Simulation summary

When Ta$_4$Pt$_5$Ge$_5$ (I-4) is calculated with r2SCAN, the net magnetization is 0.0 Bohr magnetons per atom.

We ran r2SCAN+rVV10 on InBrCl$_2$ (C2/m) and found that its net magnetization is 0.0 Bohr magnetons per atom.

When TaPd$_2$Cu (I4/mmm) is calculated with r2SCAN, the net magnetization is 0.0 Bohr magnetons per atom.

We ran r2SCAN+rVV10 on Sc$_4$AlZrN$_4$ (P6$_3$/mmc) and found that its net magnetization is 0.0 Bohr magnetons per atom.